First-principles data

GGA-PBEsol predicts that Co3PtNi2 (P3m1) has a volume per atom of 11.4 Å³/atom.
PET-MAD-S 1.6 (machine-learned potential) gives Sc2Ru4GaIn (P4/mmm) an arithmetic mean of the Voigt and Reuss shear moduli of 64.90 GPa, a Young's modulus E in the Hill approximation of 171.8 GPa, a second-order elastic constant C$_{11}$ of 250.8 GPa, a second-order elastic constant C$_{12}$ of 106.3 GPa, a second-order elastic constant C$_{13}$ of 124.4 GPa and a second-order elastic constant C$_{33}$ of 245.4 GPa.